Computed values

r2SCAN meta-GGA predicts that Mg3MoAs4 (space group Pmn21) has an average electron effective mass of 0.98 m_e. AM05 predicts that Na$_{2}$GeClBr$_{3}$ (space group Immm) has an average electron effective mass of 0.16 m_e. DFT (PBEsol) predicts that SiGe$_{2}$S$_{6}$ (space group Fdd2) has an average electron effective mass of 2.47 m_e. DFT (PBEsol) gives CuAl$_{3}$N$_{2}$S$_{2}$ (space group P$\bar{4}$m2) an average electron effective mass of 0.27 m_e. DFT (PBEsol) predicts that BaSrSn$_{2}$N$_{4}$ (barium strontium tin nitride) (space group I$\bar{4}$) has an average electron effective mass of 0.24 m_e. OFR2 predicts that Ag3InGa2O6 (space group C2/m) has an average electron effective mass of 0.31 m_e. mBEEF gives HfZr2SSe5 (space group P3m1) an average electron effective mass of 0.55 m_e. r2SCAN+D3(BJ)-ATM predicts that Rb$_{3}$KPo$_{2}$ (space group P$\bar{4}$m2) has an average electron effective mass of 0.27 m_e.